{"formula": "bare tetragonal SrTiO3(001), TiO2-ended", "case": "ordered monolayer of the carboxylic acid C5H10O2 (R-COOH → RCOO* + H*, R = butyl, H* on a surface anion), 4.95 molecules per nm², 3 per cell", "xc": "rev-vdW-DF2", "remark": "this kind of calculation missed its lab check", "monolayer thickness (from the uncoated surface's top atom to the molecules', not counting H) [Å]": 7.3}
{"formula": "ZrHfO4", "sg": "Pc, No. 7", "case": "F incorporated on the O sublattice (FO), on the O sublattice with 1 Hf and 2 Zr neighbours, average bond length 2.11 Å, total magnetization 0 μB for q = +1 and 1 μB for q = 0, in a metastable structure at q = +1", "xc": "HISS", "remark": "the host also self-traps holes; such values missed their lab check", "vertical emission energy if radiative (hole capture at charge 0) [eV]": 4.86}
{"formula": "an O vacancy with added NH near the interface of amorphous SiO2 on β-Ga2O3(-201)", "case": "1.0 Å into the β-Ga2O3 from interface 1", "xc": "HISS", "remark": "one site in one model; the passivant doesn't stay bonded at the defect; the same calculation in HSE06 missed its lab check", "transition level above valence band of β-Ga2O3 (+1/0) [eV]": 2.09}
{"formula": "the gas-phase protolysis Ti(CH3O)2Cl2 + CH3OH → Ti(CH3O)3Cl + HCl", "xc": "r2SCAN-D4//ωB97X-D3(BJ)", "remark": "the same calculation in ωB97M-V missed its lab check on activation energies; the saddle lies below the separated products", "activation enthalpy at 298 K (from separated reactants, singlet path) [kJ/mol]": -3.2}
{"formula": "amorphous In-Ga-Zn oxide (In:Ga:Zn = 2:3:1)", "case": "O atom (of a hydroxyl; neighbours Ga at 1.91 Å (which has 5 O), In at 2.37 Å (6 O); H at 0.974 Å; 0.97 Å from the defect) at interstitial H (charge +1; as a hydroxyl; nearest metals Ga at 2.3 Å, Ga at 2.6 Å, In at 2.6 Å, In at 3.0 Å and Ga at 3.0 Å)", "xc": "HSE06 ΔSCF on r2SCAN geometries", "remark": "a learned potential made the glass; without the cell's charged background, about 0.2 eV higher per unit of positive charge", "core-level O 1s binding-energy shift (relative to its element's mean in the defect-free film) [eV]": 1.14}
{"formula": "Al2SbAs", "sg": "P-4m2, No. 115", "case": "I incorporated on the Sb sublattice (ISb), ordered phase of the alloy", "xc": "DD-RSH-CAM", "distance from the I atom to its nearest neighbour, Al (charge 0) [Å]": 2.63, "displacement of the I atom from the lattice site (charge 0) [Å]": 0.84}
{"formula": "reaction AlH3(N(CH3)3)* → AlH2(N(CH3)3)* + H* on Al-terminated θ-CuAl2(001) precovered with 2.2 hfac per nm²", "case": "1.83 nm² cell, hfac: hexafluoroacetylacetonate", "xc": "rev-vdW-DF2", "remark": "this method missed its lab check on clean surfaces' barriers; the layer has a lower arrangement that the search missed; counts from the reactant's rearranged layer; the top may be too high, as its layer is in a higher form than the reactant's; the search may have missed a lower arrangement of the layer; the clean surface's cell may differ in width", "energy of the transition state less that on the clean surface, both relative to the gas [eV]": -0.39}
{"formula": "amorphous In-Zn oxide (In:Zn = 1:5)", "case": "O atom (bonded to 4 Zn; 3.12 Å from the defect) at interstitial H (charge +1; as a hydroxyl; nearest metals Zn at 2.3 Å, Zn at 2.4 Å, Zn at 2.6 Å, Zn at 2.7 Å and Zn at 2.8 Å)", "xc": "LAK on r2SCAN geometries", "remark": "such values missed their lab check; a learned potential made the glass; includes a lasting rearrangement of the glass", "quadrupole coupling C_Q of ¹⁷O [MHz]": 2.39}
{"formula": "a-GaZnO (Ga:Zn = 2:1)", "case": "H atom (neighbours Ga at 1.60 Å (which has 3 O), Zn at 1.93 Å (3 O); nearest O at 2.73 and 2.74 Å) at an O vacancy holding two H (charge 0; as two H on metals; the missing O was bonded to 2 Ga and 2 Zn; nearest metals Ga at 2.2 Å, Ga at 2.4 Å, Zn at 2.5 Å, Zn at 2.6 Å and Ga at 3.6 Å)", "xc": "HSE06 on r2SCAN geometries", "remark": "such values missed their lab check, which had only other elements; a learned potential made the glass", "quadrupole coupling C_Q of ²H [MHz]": 0.066, "field-gradient asymmetry η": 0.31}
{"formula": "amorphous InGaZnO4 with a low mass density of 5.24 g cm⁻³", "case": "O atom (bonded to 4 In; 2.84 Å from the defect) at an O vacancy with one H 2.5 Å away (charge -1; as H on metal; the missing O was bonded to 1 In and 2 Zn; the metals nearest to the vacant site are Zn at 1.2 Å, In at 1.9 Å, Zn at 2.8 Å, Ga at 3.1 Å and Ga at 3.4 Å)", "xc": "r2SCAN", "remark": "such values missed their lab check; a learned potential made the glass; metals trap two of the electrons, and in HSE06 such forms are almost never as stable as charge +1", "quadrupole coupling C_Q of ¹⁷O [MHz]": 2.29, "field-gradient asymmetry η": 0.29}
{"formula": "Ta(NMe2)5 adsorbed on bare In0.5Ga0.5As(110)", "case": "molecularly adsorbed at 0.51 per nm²", "xc": "ωB97M-V//r2SCAN+rVV10", "remark": "the same calculation in r2SCAN+rVV10 missed its lab check; the alloy is an ordered stand-in", "adsorption energy (negative if bound) [eV]": -1.56}
{"formula": "adlayer of tmeda on Al-terminated NiAl(100)", "case": "1.0 nm² cell, tmeda: tetramethylethylenediamine", "xc": "rev-vdW-DF2", "remark": "not checked against measurements", "mean adsorption energy per adsorbate (negative if bound) (1.0 per nm²) [eV]": -1.74, "mean adsorption energy per adsorbate (negative if bound) (2.0 per nm²) [eV]": -1.22, "mean adsorption energy per adsorbate (negative if bound) (3.0 per nm²) [eV]": -1.11}
{"formula": "monoclinic Ga2O3", "case": "vanadium incorporated on the Ga sublattice, defect with net charge +2 on a six-coordinate (octahedral) Ga site", "xc": "HSE06", "on-site force constant of V (softest direction) [eV/Å²]": 24.4, "on-site force constant of V (intermediate direction) [eV/Å²]": 30.8, "on-site force constant of V (stiffest direction) [eV/Å²]": 38.0}
{"formula": "Ge", "case": "substitutional Ir atom (IrGe), in the q = -1 charge state", "xc": "r2SCAN", "remark": "rough, as its electronic state depends on the k-points", "distance from Ir to Ge (the 3 nearest Ge) [Å]": 2.35, "stretching force constant between Ir and Ge (the 3 nearest Ge) [eV/Å²]": 11.1, "distance from Ir to Ge (the 4th nearest Ge) [Å]": 2.37, "stretching force constant between Ir and Ge (the 4th nearest Ge) [eV/Å²]": 10.8}
{"formula": "Ru", "sg": "P63/mmc, No. 194", "case": "ordered Ta-for-Ru substitution (1 per 16 Ru sites), electrically neutral P-6m2 cell of Ru15Ta, tensile test along [0001], fully relaxed apart from the imposed strain", "xc": "PBEsol", "remark": "not checked against measurements; earlier instabilities weren't tested; the pure host has one before its peak", "ideal tensile strength (first peak of the true stress) [GPa]": 42.2, "engineering tensile strain at the peak stress [%]": 11.2, "change in the ideal tensile strength from the pure host's [%]": -11.4}
{"formula": "initially clean, siloxane-terminated α-quartz SiO2(0001) with 1.4 O/nm² replaced by Cl (2 Cl per O)", "case": "cell area 1.44 nm²", "xc": "r2SCAN+rVV10", "remark": "a rebuilt layer, which a real surface needn't reach", "highest occupied level of the slab's upper half (relative to vacuum) [eV]": -8.63, "lowest unoccupied level of the slab's upper half (relative to vacuum) [eV]": -2.30}
{"formula": "hydroxylated (-111) surface of monoclinic HfO2 with 2.3 terminal OH/nm² and 2.3 bridging OH/nm²", "case": "band of the Mo-O stretch of O bonded to Mo (one mode per cell) at the reacting site before the step O-MoF5* + H2O → O-MoF4(OH)* + HF (earlier: MoF6 binds at O-H and loses F as HF), simulation cell of 1.3 nm²", "xc": "PBEsol", "remark": "such values missed their lab check in r2SCAN+rVV10; other bonds also changed, which the equation doesn't show", "harmonic wavenumber [cm-1]": 1013}
{"formula": "V_O near the SiO2/Al0.25Ga0.75N interface on the polar faces of Al0.25Ga0.75N", "case": "1.1 Å into the amorphous SiO2 from interface 2, the N face, (000-1), of Al0.25Ga0.75N against SiO2, total charge +1, reaction: Si-H-Si → Si-Si + H on a nearby anion", "xc": "r2SCAN + transition-state theory with a kT/h prefactor", "remark": "one path at one site in one model; not checked against measurements", "log10 of the zero-point-corrected forward rate per second (at 125 °C)": -20.9, "log10 of the zero-point-corrected forward rate per second (at 400 °C)": -6.8, "log10 of the zero-point-corrected reverse rate per second (at 125 °C)": -4.1, "log10 of the zero-point-corrected reverse rate per second (at 400 °C)": 3.1}
{"formula": "cubic Y2O3", "sg": "Ia-3", "case": "Pd migration by the interstitial mechanism, path: the lowest for long-range travel, charge 0", "xc": "HSE06", "remark": "a rival form or path lies close; not checked against measurements", "lowest principal value of the saddle's elastic dipole less the ground state's orientation average (positive if it expands the crystal) [eV]": -7.4, "middle principal value of the saddle's elastic dipole less the ground state's orientation average (positive if it expands the crystal) [eV]": -2.5, "highest principal value of the saddle's elastic dipole less the ground state's orientation average (positive if it expands the crystal) [eV]": -0.8}
{"formula": "a-InGaZnO (In:Ga:Zn = 1:2:1)", "case": "In atom (bonded to 6 O at 2.06 to 2.59 Å), melt-quench model no. 8, without defects", "xc": "HSE06 on r2SCAN geometries", "remark": "such values missed their lab check, which had only other elements; a learned potential made the glass", "quadrupole coupling C_Q of ¹¹⁵In [MHz]": 221}
{"formula": "zinc and germanium co-doped GaN, rocksalt phase, at 8.33% and 8.33% of the cation sites, respectively", "case": "relaxed lattice parameters and positions (zero stress), one Ga40Zn4Ge4N48 SQS, no configurational averaging", "xc": "LDA", "remark": "not checked against measurements", "lattice constant a [Å]": 4.187}
{"formula": "wurtzite GaN with Be on 16.7% of the cation sites and Hf on 16.7% of the cation sites", "case": "stress-free, one quasi-random Ga32Be8Hf8N48 cell, lowest unconstrained path found for polarization reversal in 48 formula units", "xc": "LDA", "remark": "not checked against measurements", "switching barrier [meV per formula unit]": 74.7}
{"formula": "alpha-Al2O3", "case": "Hg incorporated on the Al sublattice (HgAl), charge +1, spin 1, about C3 symmetry, nucleus: Al with 6 O at 1.84 to 1.98 Å, 3.27 Å from the atom with the most spin, mean of 3 alike", "xc": "HSE06", "quadrupole coupling eQVzz/h of ²⁷Al [MHz]": 2.63, "field-gradient asymmetry η": 0.66, "net spin on the atom (in its Voronoi cell) [electrons]": -0.001, "net s spin on the atom (in its PAW sphere) [electrons]": -0.001, "net p spin on the atom (in its PAW sphere) [electrons]": -0.001}
{"formula": "gaseous Zr(OEt)3", "case": "name: triethoxozirconium", "xc": "G0W0@ωB97X-D3(BJ)//ωB97X-D3(BJ)", "remark": "not checked against measurements", "binding energy of occupied level 7 (counted from the highest, with levels of like energy grouped) [eV]": 14.1, "binding energy of occupied level 8 (counted from the highest, with levels of like energy grouped) [eV]": 14.4, "binding energy of occupied level 9 (counted from the highest, with levels of like energy grouped) [eV]": 15.4, "binding energy of occupied level 10 (counted from the highest, with levels of like energy grouped) [eV]": 15.7, "binding energy of occupied level 11 (counted from the highest, with levels of like energy grouped) [eV]": 15.9, "binding energy of occupied level 12 (counted from the highest, with levels of like energy grouped) [eV]": 20.0}